First-principles data

compound; system; functional; remark; result
an extra F atom in amorphous MoN; in one cell, at the most stable site, with nearby atoms Mo 2.08, Mo 2.22, Mo 2.40 Å away; r2SCAN; "a most stable site has a host atom moved to another place, and a lower one may have been missed; a learned potential made the glass"; "F vib. freq. (lowest of 3, fixed host) 218 cm-1; frequency of the second-lowest of the three fluorine vibrational modes with the host held fixed 297 cm-1; highest of the three local vibrational mode (LVM) frequencies of F in the frozen host 401 cm-1"
subsurface interstitial F under the Si-terminated tetragonal MoSi2(112) surface; the most weakly bound atom of an adsorbed layer of 4.8 F atoms/nm² (4 per cell), with the others left on the surface, most stable site 2.15 to 4.3 Å deep; rev-vdW-DF2; metastable, as a structure with a displaced host atom lies lower; "frozen-host frequency of the lowest-lying of the three vibrational modes of the fluorine atom 328 cm-1; vibrational wavenumber of F in the frozen host (intermediate mode of three) 384 cm-1; largest of the three fluorine vibration frequencies in the rigid-lattice approximation 405 cm-1"
the transition state for diffusion of F into the Si-terminated CoSi2(111) surface; 2.0 F atoms/nm², between its most stable site up to 2.58 Å deep and that 2.58 to 5.16 Å deep; rev-vdW-DF2; -; "ν⊥(F) (lower of two modes perpendicular to the path, fixed host) 259 cm-1; vibrational wavenumber of F in the frozen host (upper of two modes normal to the path) 512 cm-1"
single F atom inserted into amorphous Ti35Si22N43; in one cell, at the highest saddle of the easiest endless path, with nearby atoms Si 1.76, Ti 2.27, Ti 2.50, Ti 2.73 Å away; r2SCAN; "a learned potential made the glass; no mode is imaginary here, as the unstable one also moves the host"; "F vib. freq. (lowest of 3, fixed host) 194 cm-1; frequency of the second-lowest of the three fluorine vibrational modes with the host held fixed 244 cm-1; highest of the three local vibrational mode (LVM) frequencies of F in the frozen host 397 cm-1"
Ni/Si-terminated NiSi(111) with F in a subsurface interstitial position; axes b < a < c, 1.3 F atoms/nm², most stable site 2.15 to 4.3 Å deep; rev-vdW-DF2; a host atom moved far off its site; "frozen-host frequency of the lowest-lying of the three vibrational modes of the fluorine atom 158 cm-1; vibrational wavenumber of F in the frozen host (intermediate mode of three) 188 cm-1; largest of the three fluorine vibration frequencies in the rigid-lattice approximation 368 cm-1"
single F atom inserted into amorphous TiSi; in one cell, at the most stable site, with nearby atoms Ti 2.07, Ti 2.12, Ti 2.13, Ti 2.16 Å away; r2SCAN; "a most stable site has a host atom moved to another place, and a lower one may have been missed; a learned potential made the glass"; "F vib. freq. (lowest of 3, fixed host) 283 cm-1; frequency of the second-lowest of the three fluorine vibrational modes with the host held fixed 321 cm-1; highest of the three local vibrational mode (LVM) frequencies of F in the frozen host 408 cm-1"
atomic F on the Al-terminated γ-TiAl(110) surface; indices of the four-atom cell, 1.5 F atoms/nm², most stable site; rev-vdW-DF2; -; "frozen-host frequency of the lowest-lying of the three vibrational modes of the fluorine atom 110 cm-1; vibrational wavenumber of F in the frozen host (intermediate mode of three) 240 cm-1; largest of the three fluorine vibration frequencies in the rigid-lattice approximation 342 cm-1"
TS for F penetration into the Al/Ir-terminated IrAl(110) surface; 2.0 F atoms/nm², between its most stable site up to 2.15 Å deep and that 2.15 to 4.3 Å deep; rev-vdW-DF2; -; "ν⊥(F) (lower of two modes perpendicular to the path, fixed host) 395 cm-1; vibrational wavenumber of F in the frozen host (upper of two modes normal to the path) 643 cm-1"